Simulation summary

PBEsol on HSE06 geometries predicts that Ru on Ge's site in rutile GeO2 in P42/mnm (charge 0, spin 1, about D2h symmetry, nucleus: Ge with 6 O at 1.86 to 1.91 Å, 3.46 Å from the atom with the most spin, mean of 4 alike) has a ⁷³Ge quadrupolar coupling constant of 16.3 MHz and a net unpaired spin inside the atomic Voronoi polyhedron of 0.003 electrons.